Simulation summary

Task: estimate the r2SCAN+D3(BJ) result for NaLi3H12Si8O24 in P1.
Answer: one-third of the trace of the high-frequency dielectric tensor 2.345 and static refractive index n(0) averaged over directions 1.531

Q: What does PBEsol give for B6Sb in R-3m, #166?
A: The one-third of the trace of the high-frequency dielectric tensor is 8.554 and the static refractive index n(0) averaged over directions is 2.925.

Q: What does PBEsol give for Rb2MgSnTe4 in I-42m, #121 (remark: doubtful)?
A: The one-third of the trace of the high-frequency dielectric tensor is 7.071 and the static refractive index n(0) averaged over directions is 2.659.

Q: What does PBEsol give for RbCdInI6 in P312?
A: The one-third of the trace of the high-frequency dielectric tensor is 4.090 and the static refractive index n(0) averaged over directions is 2.022.

Q: What does N12 give for Zr2HfSiO8 in I-4, #82?
A: The one-third of the trace of the high-frequency dielectric tensor is 4.701, the static refractive index n(0) averaged over directions is 2.168 and the refractive index difference n_e − n_o is -0.070.

Task: estimate the SOGGA result for CsClF in I4/mmm, #139.
Answer: one-third of the trace of the high-frequency dielectric tensor 2.646, static refractive index n(0) averaged over directions 1.627 and refractive index difference n_e − n_o 0.378

Q: What does PBEsol give for Al3AsP2 in Cc, #9?
A: The one-third of the trace of the high-frequency dielectric tensor is 8.726 and the static refractive index n(0) averaged over directions is 2.954.

Q: What does r2SCAN+D3(BJ)-ATM give for SrZnC2O6 in R-3?
A: The one-third of the trace of the high-frequency dielectric tensor is 2.852 and the static refractive index n(0) averaged over directions is 1.689.

Q: What does PBEsol give for Rb2PoBr6 in Fm-3m, #225?
A: The one-third of the trace of the high-frequency dielectric tensor is 4.066, the static refractive index n(0) averaged over directions is 2.017 and the refractive index difference n_e − n_o is 0.000.

Q: What does PBEsol give for Ba2HfZrO6 in Fm-3m?
A: The one-third of the trace of the high-frequency dielectric tensor is 4.830, the static refractive index n(0) averaged over directions is 2.198 and the refractive index difference n_e − n_o is 0.000.

Q: What does EV93 give for LaGaTeS in Pm, #6?
A: The one-third of the trace of the high-frequency dielectric tensor is 12.19 and the static refractive index n(0) averaged over directions is 3.491.

Q: What does PBEsol give for NaAlSn2O6 in R3?
A: The one-third of the trace of the high-frequency dielectric tensor is 4.130 and the static refractive index n(0) averaged over directions is 2.032.

Q: What does PBEsol give for Ca3Y3AsP2S3 in Cm (remark: doubtful)?
A: The one-third of the trace of the high-frequency dielectric tensor is 10.02 and the static refractive index n(0) averaged over directions is 3.165.

Q: What does PBEsol give for K3HSe2O8 in C2/m?
A: The one-third of the trace of the high-frequency dielectric tensor is 2.542 and the static refractive index n(0) averaged over directions is 1.594.

Q: What does HLE16 give for BaCa3Sb2O in I4mm, #107?
A: The one-third of the trace of the high-frequency dielectric tensor is 7.490 and the static refractive index n(0) averaged over directions is 2.737.

Task: estimate the r2SCAN result for LiNb3O8 in P21/c.
Answer: one-third of the trace of the high-frequency dielectric tensor 5.161 and static refractive index n(0) averaged over directions 2.272